Simulation summary

Crystal & Space group & System & Theory & Remark & Formation enthalpy [eV] & lab value \\
\hline
titanium diboride & P6/mmm & neutral V_B, removed B referred to the pure element & PBEsol on rescaled r2SCAN geometries & not checked against measurements & 3.38 & - \\
tantalum nitride & P-6m2 & neutral V_Ta, removed Ta referred to the pure element & PBEsol on rescaled r2SCAN geometries & not checked against measurements & 3.71 & - \\
TiSi2 & Cmcm & neutral Ti vacancy, removed Ti referred to the pure element & r2SCAN+rVV10 on rescaled r2SCAN geometries & not checked against measurements & 2.99 & - \\
diniobium nitride & P-31m & neutral V_Nb, removed Nb referred to the pure element & DFT-r2SCAN & not checked against measurements & 2.91 & - \\
IrSi & Pnma & neutral Si vacancy, removed Si referred to the pure element & PBEsol on rescaled r2SCAN geometries & not checked against measurements & 3.63 & - \\
WSi2 & I4/mmm & neutral W vacancy, removed W referred to the pure element & r2SCAN+rVV10 on rescaled r2SCAN geometries & not checked against measurements; vacancy energies converge slowly with the cell's size in this crystal & 3.31 & - \\
Ti2CN & I41/amd & neutral N vacancy, removed N referred to the pure element & r2SCAN+rVV10 on rescaled r2SCAN geometries & not checked against measurements & 3.19 & - \\
platinum & Fm-3m & neutral V_Pt & PBEsol on rescaled r2SCAN geometries & not checked against measurements; run without spin, though r2SCAN would give the crystal moments & 0.83 & Pt (fcc, Fm-3m): vacancy formation energy 1.3 eV \\
Ti2AlN & P63/mmc & neutral Ti vacancy, removed Ti referred to the pure element & PBEsol on rescaled r2SCAN geometries & not checked against measurements & 3.81 & - \\
ditungsten carbide & P-31m & neutral V_C, the lowest of the inequivalent C sites, removed C referred to the pure element & PBEsol on rescaled r2SCAN geometries & not checked against measurements & 0.18 & - \\
cobalt monosilicide & P2_13 & neutral V_Si, removed Si referred to the pure element & RPBE on rescaled r2SCAN geometries & not checked against measurements & 2.51 & - \\
tantalum disilicide & P6_222 & neutral V_Ta, removed Ta referred to the pure element & PBEsol on rescaled r2SCAN geometries & not checked against measurements & 3.29 & - \\